DFT results

When RbBiGeS4 (P21/c) is calculated with r²SCAN+rVV10, the shear modulus of elasticity is 14.8 GPa, the tensile modulus is 36.4 GPa, the lateral contraction ratio ν is 0.23, the density is 4.37 g/cm³, the hydrostatic bulk modulus is 21.9 GPa and the A^U is 0.87. When RbBiGeS4 (monoclinic) is measured, the density is 4.287 g/cm³ (153 K, calculated from X-ray cell).
We ran DFT (r2SCAN) on Dy6Cu16Al7 (Fm-3m) and found that its shear modulus of elasticity is 60.7 GPa, its tensile modulus is 153 GPa, its lateral contraction ratio ν is 0.26, its density is 7.90 g/cm³, its hydrostatic bulk modulus is 104 GPa and its A^U is 0.00.
We ran DFT (r2SCAN) on CaO (P63/mmc) and found that its shear modulus of elasticity is 71.2 GPa, its tensile modulus is 177 GPa, its lateral contraction ratio ν is 0.24, its density is 3.38 g/cm³, its hydrostatic bulk modulus is 115 GPa and its A^U is 0.19. In the lab, CaO (Fm-3m) shows a Young's modulus of 200 GPa (ceramic), a Poisson's ratio of 0.21 (300 K, isotropic average from elastic moduli), a density of 3.32 g/cm³ (293 K, approximate) and a bulk modulus of 112 GPa (298 K, isothermal). In the lab, CaO (rock salt, Fm-3m) shows a shear modulus of 81 GPa (298 K, Hill average of single-crystal constants, ultrasonic pulse).
We ran DFT (r2SCAN) on HfZr2N4 (Cmcm) and found that its shear modulus of elasticity is 119 GPa, its tensile modulus is 305 GPa, its lateral contraction ratio ν is 0.29, its density is 8.14 g/cm³, its hydrostatic bulk modulus is 235 GPa and its A^U is 1.2.
We ran DFT (r2SCAN) on MgFe3C (R-3m) and found that its shear modulus of elasticity is 88.9 GPa, its tensile modulus is 220 GPa, its lateral contraction ratio ν is 0.24, its density is 5.70 g/cm³, its hydrostatic bulk modulus is 139 GPa and its A^U is 0.21.
We ran DFT (r2SCAN) on ScNi4In8 (I4/mmm) and found that its shear modulus of elasticity is 41.0 GPa, its tensile modulus is 108 GPa, its lateral contraction ratio ν is 0.32, its density is 8.40 g/cm³, its hydrostatic bulk modulus is 98.6 GPa and its A^U is 0.18.
When Lu3TlC (Pm-3m) is calculated with DFT (r2SCAN), the shear modulus of elasticity is 82.0 GPa, the tensile modulus is 191 GPa, the lateral contraction ratio ν is 0.16, the density is 11.5 g/cm³, the hydrostatic bulk modulus is 94.0 GPa and the A^U is 0.03.
We ran DFT (r2SCAN) on BAM (MgAlB14) and found that its shear modulus of elasticity is 200 GPa, its tensile modulus is 454 GPa, its lateral contraction ratio ν is 0.14, its density is 2.73 g/cm³, its hydrostatic bulk modulus is 207 GPa and its A^U is 0.14. Experimentally, it has a shear modulus of 160 GPa (ultrasonic), a Young's modulus of 375 GPa (ultrasonic), a Poisson's ratio of 0.17 (ultrasonic), a density of 2.6 g/cm³ (nominal composition, metal sites partly occupied) and a bulk modulus of 190 GPa (ultrasonic).
When Hf3TiRu2 (P4/mmm) is calculated with DFT (r2SCAN), the shear modulus of elasticity is 81.3 GPa, the tensile modulus is 208 GPa, the lateral contraction ratio ν is 0.28, the density is 12.2 g/cm³, the hydrostatic bulk modulus is 154 GPa and the A^U is 0.27.
When SrY2CrN4 (Cmcm) is calculated with DFT (r2SCAN), the shear modulus of elasticity is 78.7 GPa, the tensile modulus is 198 GPa, the lateral contraction ratio ν is 0.26, the density is 5.25 g/cm³, the hydrostatic bulk modulus is 136 GPa and the A^U is 0.27.
When PbO2 (I41/amd) is calculated with DFT (r2SCAN), the shear modulus of elasticity is 25.9 GPa, the tensile modulus is 72.1 GPa, the lateral contraction ratio ν is 0.39, the density is 8.27 g/cm³, the hydrostatic bulk modulus is 112 GPa and the A^U is 1.6. As measured, PbO2 (III) has a bulk modulus of 223 GPa. As measured, PbO2 (phase not stated) has a density of 9375 kg/m³ (tetragonal).
When CaNbWO6 (Pc) is calculated with r²SCAN+U, the shear modulus of elasticity is 69.3 GPa, the tensile modulus is 182 GPa, the lateral contraction ratio ν is 0.31, the density is 6.04 g/cm³, the hydrostatic bulk modulus is 159 GPa and the A^U is 2.4.
When Ta6NbW (Cmmm) is calculated with DFT (r2SCAN), the shear modulus of elasticity is 65.5 GPa, the tensile modulus is 178 GPa, the lateral contraction ratio ν is 0.36, the density is 16 g/cm³, the hydrostatic bulk modulus is 210 GPa and the A^U is 0.00.
When Hf6C5 (C2/m) is calculated with DFT (r2SCAN), the shear modulus of elasticity is 166 GPa, the tensile modulus is 394 GPa, the lateral contraction ratio ν is 0.19, the density is 12.5 g/cm³, the hydrostatic bulk modulus is 209 GPa and the A^U is 0.01.
We ran DFT (r2SCAN) on CaAgIn6 (Cmmm) and found that its shear modulus of elasticity is 6.7 GPa, its tensile modulus is 19.1 GPa, its lateral contraction ratio ν is 0.43, its density is 6.89 g/cm³, its hydrostatic bulk modulus is 43.3 GPa and its A^U is 12.
When Mg3ZrIr4 (P4/mmm) is calculated with DFT (r2SCAN), the shear modulus of elasticity is 87.5 GPa, the tensile modulus is 225 GPa, the lateral contraction ratio ν is 0.28, the density is 12.5 g/cm³, the hydrostatic bulk modulus is 173 GPa and the A^U is 0.19.
When Cu2ZnGeTe2S2 (Fmm2) is calculated with DFT (r2SCAN), the shear modulus of elasticity is 29.5 GPa, the tensile modulus is 76.8 GPa, the lateral contraction ratio ν is 0.30, the density is 5.36 g/cm³, the hydrostatic bulk modulus is 64.5 GPa and the A^U is 0.76.
When NiTa4S8 (P63/mmc) is calculated with DFT (r2SCAN), the shear modulus of elasticity is 60.6 GPa, the tensile modulus is 147 GPa, the lateral contraction ratio ν is 0.21, the density is 7.47 g/cm³, the hydrostatic bulk modulus is 78.4 GPa and the A^U is 0.75.
We ran DFT (r2SCAN) on V2Sb (I4/mmm) and found that its shear modulus of elasticity is 54.6 GPa, its tensile modulus is 136 GPa, its lateral contraction ratio ν is 0.24, its density is 6.79 g/cm³, its hydrostatic bulk modulus is 88.5 GPa and its A^U is 0.55.
We ran DFT (r2SCAN) on Sc3Hf2Si4 (P41212) and found that its shear modulus of elasticity is 74.0 GPa, its tensile modulus is 184 GPa, its lateral contraction ratio ν is 0.24, its density is 6.04 g/cm³, its hydrostatic bulk modulus is 119 GPa and its A^U is 0.13.
We ran DFT (r2SCAN) on Cu5Au4Al (P-1) and found that its shear modulus of elasticity is 35.6 GPa, its tensile modulus is 99.1 GPa, its lateral contraction ratio ν is 0.39, its density is 13.2 g/cm³, its hydrostatic bulk modulus is 154 GPa and its A^U is 1.9.
We ran DFT (r2SCAN) on MoNi4Pt4 (I4/mmm) and found that its shear modulus of elasticity is 91.9 GPa, its tensile modulus is 244 GPa, its lateral contraction ratio ν is 0.33, its density is 15.3 g/cm³, its hydrostatic bulk modulus is 235 GPa and its A^U is 0.41.
When Y2ScCu4Si4 (Immm) is calculated with DFT (r2SCAN), the shear modulus of elasticity is 84.6 GPa, the tensile modulus is 205 GPa, the lateral contraction ratio ν is 0.21, the density is 5.50 g/cm³, the hydrostatic bulk modulus is 117 GPa and the A^U is 0.05.
When Ta2Fe3Pt4 (C2/m) is calculated with DFT (r2SCAN), the shear modulus of elasticity is 84.0 GPa, the tensile modulus is 225 GPa, the lateral contraction ratio ν is 0.34, the density is 16.4 g/cm³, the hydrostatic bulk modulus is 228 GPa and the A^U is 1.5.